Calculated properties

hybrid DFT (HSE06) gives a Ga antisite on the N site in wurtzite gallium nitride (charge +2, spin 1, about C3v symmetry, nucleus: Ga with 4 N at 1.92 to 1.95 Å, 5.01 Å from the atom with the most spin, mean of 6 alike) (remark: the isotropic part lacks core polarization) a gallium-69 hyperfine parameter along the principal axis of weakest coupling of 11.5 MHz, a ⁶⁹Ga A-tensor eigenvalue of intermediate magnitude of 12.0 MHz and a largest-magnitude principal value of the ⁶⁹Ga hyperfine tensor of 17.2 MHz.
hybrid DFT (HSE06) gives Cr on the Ga site in monoclinic gallium oxide (charge +2, spin 1/2, on the Ga site with 4 O at a mean 1.84 Å, about Cs symmetry, nucleus: Ga with 6 O at 1.91 to 2.13 Å, 3.44 Å from the atom with the most spin, mean of 2 alike) (remark: the isotropic part lacks core polarization) a gallium-69 hyperfine parameter along the principal axis of weakest coupling of 25.9 MHz, a ⁶⁹Ga A-tensor eigenvalue of intermediate magnitude of 26.4 MHz and a largest-magnitude principal value of the ⁶⁹Ga hyperfine tensor of 32.2 MHz.